First-principles data

optB88-vdW//rev-vdW-DF2 predicts that RhF$_{5}$ (P2$_{1}$/c, #14) (remark: open d shells are described poorly without a U; on a k-mesh that can miss the band edges) has a calculated VBM–CBM gap of 0.11 eV. HSE06 on r2SCAN+rVV10 geometries predicts that Te-substituted Pca2₁ Hf$_{0.5}$Zr$_{0.5}$O$_{2}$, 12.5% of cation sites (fully relaxed, single Hf$_{14}$Zr$_{14}$Te$_{4}$O$_{64}$ SQS) (remark: not checked against measurements) has a calculated VBM–CBM gap (counting any defect levels) of 4.26 eV. DFT (LDA) predicts that NaCl-type AlN with 8.33% Ca and 4.17% V substitution on the cation sublattice (fully relaxed, single Al$_{42}$Ca$_{4}$V$_{2}$N$_{48}$ SQS) (remark: the same calculation in HSE06 missed its lab check) has a calculated VBM–CBM gap (counting any defect levels) of 0.62 eV. DFT (LDA) gives polar orthorhombic (Pca21) HfO2 with Ti on 12.5% of the cation sites ((001) film at 0% biaxial strain, one quasi-random Hf28Ti4O64 cell) (remark: not checked against measurements) a calculated VBM–CBM gap (counting any defect levels) of 2.95 eV. HSE06 on r2SCAN+rVV10 geometries gives wurtzite GaN co-doped with Mg on 8.33% of cation sites and O on 8.33% of anion sites (fully relaxed, single Ga$_{44}$Mg$_{4}$N$_{44}$O$_{4}$ SQS) (remark: this method missed its lab check) a calculated VBM–CBM gap (counting any defect levels) of 3.19 eV. HSE06 on r2SCAN+rVV10 geometries gives (Y, Ta) co-doped anatase TiO$_{2}$ (1 Y_Ti + 1 Ta_Ti in 16 f.u.) (most stable configuration found, fully relaxed cell, P1 symmetry) (remark: not checked against measurements) a calculated VBM–CBM gap of 3.70 eV. HSE06 on r2SCAN+rVV10 geometries gives wurtzite AlN with B on 6.25% of the cation sites (stress-free, one quasi-random Al45B3N48 cell, lowest unconstrained path found for polarization reversal in 48 formula units) a calculated VBM–CBM gap (at the transition state) of 5.19 eV. HSE06 on r2SCAN+rVV10 geometries predicts that Sr-substituted polar orthorhombic ZrO$_{2}$ with Sr on 3.12% of cation sites and 1.56% of the O sites vacant to compensate it (epitaxial constraint: polar phase (001), biaxial strain +3%, orientation of lowest energy for this phase, 1 SQS, Zr$_{31}$SrO$_{63}$) (remark: not checked against measurements) has a calculated VBM–CBM gap (counting any defect levels) of 5.10 eV.